compound  case  theory  remark  r(F-Hf) [Å]  hydrogen-bond distance to the H of the donor O–H group [Å]
amorphous HfO2 with a surface fluorine density of 6.7 nm⁻²  surface F atom (bonded to Hf; accepting an H bond from O; 1.6 Å below the adsorbate-free surface's top heavy atom) beside intact adsorbed iPrOH, surface coverage 0.84 nm⁻²  r2SCAN+rVV10  one small patch, and a learned potential made the glass; the surface is metastable, as it has a lower form; a bond of the surface opens  1.98  1.67